Computed values

At the r2SCAN on HSE06 geometries level, the hydrogen–vacancy complex (H$_\text{i}$–V$_\text{In}$) in cubic indium oxide (charge -1, spin 1/2, on the In site with 6 O at a mean 2.19 Å, about C1 symmetry, nucleus: In with 6 O at 2.13 to 2.25 Å, 2.25 Å from the atom with the most spin) (remark: this charge is never the stable one; the isotropic part lacks core polarization) shows an indium-115 isotropic HFC constant of -72.5 MHz and a ¹¹⁵In anisotropic HF coupling A$_{aniso}$ (A∥ = A$_{iso}$ + 2A_aniso) of -2.66 MHz.